DFT results

- HfTiO4 (I41md), (110) surface, ending in 2 O over HfTi: r²SCAN displacement of surface oxygen atoms away from the middle of the slab 0.05 Å
- Sr2Cu(PO4)2 (C2/m, monoclinic), (001) slab, outermost layer O, subsurface O and Sr: r²SCAN displacement of surface oxygen atoms away from the middle of the slab -0.04 Å
- NdRh2B2C (I4/mmm, tetragonal), (101) slab, outermost layer half a plane of Nd, subsurface Rh: r²SCAN displacement of surface neodymium atoms away from the middle of the slab -0.30 Å
- hexagonal GdInO3, (10-10) slab, outermost layer O, subsurface GdInO, O and GdInO3: r²SCAN displacement of surface oxygen atoms away from the middle of the slab -0.07 Å
- CuBSe2 (C2/m, monoclinic), (021) slab, outermost layer B, subsurface Se: r²SCAN displacement of surface boron atoms away from the middle of the slab -0.30 Å
- Sc3IrZn2 (Cmmm), (010) surface, ending in Zn over Sc: r²SCAN displacement of surface zinc atoms away from the middle of the slab -0.11 Å
- Y2BiGaS6 (P21/m, monoclinic), (20-1) slab, outermost layer S, subsurface Bi: r2SCAN+rVV10 displacement of surface sulfur atoms away from the middle of the slab 0.33 Å
- B2 ScPt (Pm-3m), (111) surface, ending in half a plane of Pt over Sc: r²SCAN displacement of surface platinum atoms away from the middle of the slab -0.42 Å
- AgAlTeS (Cc, monoclinic), (010) slab, outermost layer Ag, subsurface Te: r2SCAN+rVV10 displacement of surface silver atoms away from the middle of the slab -0.71 Å
- Sc3FeSi3 (C2/m, monoclinic), (001) slab, outermost layer ScSi, subsurface Sc: r²SCAN displacement of surface scandium atoms away from the middle of the slab -0.02 Å, displacement of surface silicon atoms away from the middle of the slab 0.06 Å
- HgInAsSe (R3m, rhombohedral), (11-20) slab, outermost layer HgInAsSe, subsurface HgInAsSe: r2SCAN+rVV10 displacement of surface indium atoms away from the middle of the slab -0.52 Å, displacement of surface arsenic atoms away from the middle of the slab 0.31 Å, displacement of surface selenium atoms away from the middle of the slab 0.18 Å, displacement of surface mercury atoms away from the middle of the slab -0.58 Å
- BaBiO2Cl (Cmcm, orthorhombic), (130) slab, outermost layer BiO2Cl, subsurface Ba: r²SCAN displacement of surface bismuth atoms away from the middle of the slab 0.10 Å, displacement of surface oxygen atoms away from the middle of the slab -0.07 Å, displacement of surface chlorine atoms away from the middle of the slab -0.15 Å
- zircon-type ErVO4, (101) slab, outermost layer Er, subsurface 2 O: r²SCAN displacement of surface erbium atoms away from the middle of the slab -0.37 Å
- ordered CdTe0.5Se0.5 (I-42d, tetragonal), (102) slab, outermost layer Cd, subsurface Cd2Te2Se2: r2SCAN+rVV10 displacement of surface cadmium atoms away from the middle of the slab -0.59 Å
- La4PtTe2S (P2/m, monoclinic), (001) slab, outermost layer half a plane of Te, subsurface La: r2SCAN+rVV10 displacement of surface tellurium atoms away from the middle of the slab -0.10 Å
- La4B4Br5 (C2/m, monoclinic), (001) slab, outermost layer half a plane of Br, subsurface Br and La: r2SCAN+rVV10 displacement of surface bromine atoms away from the middle of the slab 0.07 Å
- Ti4CN3 (P2/c, monoclinic), (010) slab, outermost layer Ti2N2, subsurface Ti2CN: r²SCAN displacement of surface titanium atoms away from the middle of the slab -0.14 Å, displacement of surface nitrogen atoms away from the middle of the slab -0.07 Å
- TlSe-type InTe, (100) slab, outermost layer Te, subsurface 2 In: r2SCAN+rVV10 displacement of surface tellurium atoms away from the middle of the slab -0.02 Å
- BaYMn2O5 (P4/mmm, tetragonal), (101) slab, outermost layer half a plane of Ba, subsurface O: r²SCAN displacement of surface barium atoms away from the middle of the slab -0.24 Å
- Hg3BeS4 (I-42m, tetragonal), (102) slab, outermost layer S, subsurface Hg3BeS2: r²SCAN displacement of surface sulfur atoms away from the middle of the slab 0.09 Å
- β-Nb2C, (10-11) slab, outermost layer Nb, subsurface Nb and C: r²SCAN displacement of surface niobium atoms away from the middle of the slab -0.21 Å
- Co3GaGe2 (P6/mmm, hexagonal), (10-10) slab, outermost layer half a plane of CoGa, subsurface Ge: r²SCAN displacement of surface cobalt atoms away from the middle of the slab -0.10 Å, displacement of surface gallium atoms away from the middle of the slab -0.01 Å
- Zn3Al5 (P4/mmm, tetragonal), (001) slab, outermost layer half a plane of Zn, subsurface Zn and Al: r²SCAN displacement of surface zinc atoms away from the middle of the slab -0.42 Å
- TaCr2 (Fd-3m), (110) surface, ending in half a plane of Cr over TaCr: r²SCAN displacement of surface chromium atoms away from the middle of the slab -0.25 Å
- CsTmSiS4 (P212121, orthorhombic), (001) slab, outermost layer Cs, subsurface S: r2SCAN+rVV10 displacement of surface cesium atoms away from the middle of the slab -0.18 Å
- YZrAs (I4/mmm, tetragonal), (001) slab, outermost layer Y, subsurface As: r²SCAN displacement of surface yttrium atoms away from the middle of the slab -0.11 Å
- P2S7 (P21/c, monoclinic), (100) slab, outermost layer S, subsurface S, P, S, S and S: r2SCAN+rVV10 displacement of surface sulfur atoms away from the middle of the slab 0.10 Å
- rock-salt AgF (Fm-3m), (311) surface, ending in half a plane of F over Ag: r²SCAN displacement of surface fluorine atoms away from the middle of the slab -0.41 Å
- MnNb2Se4 (C2/m), (20-1) surface, ending in Se over Se and Nb: r²SCAN displacement of surface selenium atoms away from the middle of the slab 0.03 Å
- NbO2 (C2/m, monoclinic), (20-1) slab, outermost layer O, subsurface Nb and O: r²SCAN displacement of surface oxygen atoms away from the middle of the slab -0.27 Å
- Ti5GaSb2 (I4/mcm, tetragonal), (100) slab, outermost layer Ti, subsurface Sb: r²SCAN displacement of surface titanium atoms away from the middle of the slab -0.35 Å
- LaMgPd2Ge2 (P-3m1, trigonal), (0001) slab, outermost layer half a plane of La, subsurface Ge: r²SCAN displacement of surface lanthanum atoms away from the middle of the slab -0.38 Å